r2SCAN run on Ba2SrRu3O9 [#166], at 6 gigapascals finished: cell volume per atom = 12.9 Å³ per atom
r2SCAN run on SnSc2Se2Te2 [#5], C2 atomic arrangement finished: formation energy per atom = -1.17 eV/atom
M05-2X run on Hg2Pb2SSe3 [#156] finished: theoretical lowest direct band-gap energy E_dir = 3.279 eV
PET-OMat-S (machine-learned potential) run on Mg3La3Pt2Pd [P-62m], +1% biaxial strain in the (0001) plane finished: cell volume per atom = 24.1 Å³ per atom